{"formula": "MoO4S4W3", "sg": "Pm, monoclinic", "case": "-1% uniaxial strain along [100]", "xc": "r²SCAN+D3(BJ)", "frequency of the lowest Γ-point optical mode (negative values denote imaginary frequencies) [cm^-1]": 18.33}
{"formula": "Ga3S3SeTe2Tl3", "sg": "P31m, trigonal", "xc": "LDA", "remark": "without LO-TO splitting", "top zone-centre optical mode [cm^-1]": 258}
{"formula": "double perovskite GeLa2MgO6", "case": "+3% uniaxial strain along [11-20]", "xc": "HSE06", "average volume per atom [Å³/atom]": 12}
{"formula": "InN4Sc3", "sg": "Pmmm, orthorhombic", "case": "+2.4% biaxial strain in the (010) plane, other dimensions held", "xc": "AM05", "computed energy gap [eV]": 0.6}
{"formula": "K3Au2Br", "sg": "P4/mmm", "xc": "r²SCAN", "D_calc [g/cm3]": 5.301, "nearest-neighbor distance averaged over all atoms [Å]": 3.399, "a [Å]": 3.945, "length of lattice vector c [Å]": 11.90, "average distance from the K site to its 8 nearest neighbors [Å]": 3.423}
{"formula": "LaCo2B2", "sg": "I4/mmm", "case": "-1% biaxial strain in the (001) plane", "xc": "r²SCAN", "relative change in the (001) interplanar spacing [%]": 0.860}
{"formula": "Ni2Co3Pd", "sg": "P-6m2", "xc": "PBEsol+DMFT", "maximum dynamically screened moment of a d shell in the paramagnetic state [μ_B]": 1.277, "largest instantaneous d-shell magnetic moment [μ_B]": 1.772, "QP mass enhancement": 2.874}
{"formula": "GaS", "sg": "R-3m, rhombohedral", "case": "+1.12% shear strain between [1-100] and [0001]", "xc": "r²SCAN+D3(BJ)", "energy difference ΔE with respect to the unstrained lattice [meV/atom]": 0.126, "shear stress τ [GPa]": 0.144}